Calculated properties

formula	space group	case	method	result
Pd4Ge	P4/nbm	on the lattice of Au4Ge	HSEsol	calculated band gap 0.0 eV
CdMgZn3O5	P1, no. 1	-	vdW-DF-cx	calculated smallest direct gap 0.930 eV
SnGeC4	Cm, no. 8	-	r2SCAN	energy of formation 0.8 eV per atom
Hg8SeTe7	Pmm2, no. 25	-1.2% (001) biaxial strain	PET-OMAD-S (machine-learned potential)	volume 34 Å³ per atom